DFT results

DFT (PBEsol) run on MgY2F8 (space group #12), [010] axis strained uniaxially by +1.5% finished: lowest zone-center optical phonon frequency (negative if imaginary) = 109.0 1/cm, relative permittivity εr (electronic contribution, averaged over directions) = 2.381, orientationally averaged refractive index in the long-wavelength limit = 1.543
DFT (PBEsol) run on GaAlB2Sb4 (space group #25), +3% isotropic strain within the (001) plane finished: lowest zone-center optical phonon frequency (negative if imaginary) = 65.93 1/cm
vdW-DF3-opt1 run on SrHgAsI (space group #166) finished: lowest zone-center optical phonon frequency (negative if imaginary) = 13.36 1/cm
MACE-MPA-0 (machine-learned potential) run on MgPd2 (space group #227) finished: lowest zone-center optical phonon frequency (negative if imaginary) = -54.22 1/cm
MACE-MPA-0 (machine-learned potential) run on BaAg2GaGe (space group #107) finished: lowest zone-center optical phonon frequency (negative if imaginary) = 46.53 1/cm
r2SCAN meta-GGA run on CoPdAgIn (space group Pmmm) finished: lowest zone-center optical phonon frequency (negative if imaginary) = 93.04 1/cm
DFT (PBEsol) run on Cu2ZnSnS3Se (space group #1), [010] axis strained uniaxially by +1% finished: lowest zone-center optical phonon frequency (negative if imaginary) = 69.00 1/cm
DFT (PBEsol) run on Au4Si (space group #121) finished: lowest zone-center optical phonon frequency (negative if imaginary) = 37.19 1/cm
r2SCAN meta-GGA run on YPdAgGe2 (space group #119) finished: lowest zone-center optical phonon frequency (negative if imaginary) = 82.17 1/cm
r2SCAN meta-GGA run on tetragonal SRO (space group #140), +2% strain along [001], no Poisson relaxation finished: lowest zone-center optical phonon frequency (negative if imaginary) = -41.64 1/cm
DFT-LDA run on CdBe3S3Se (space group Pmm2), -1.5% uniaxial strain along [100] finished: lowest zone-center optical phonon frequency (negative if imaginary) = 68.66 1/cm
r2SCAN meta-GGA run on Na2Cu2ZrS4 (space group #12) finished: lowest zone-center optical phonon frequency (negative if imaginary) = 66.46 1/cm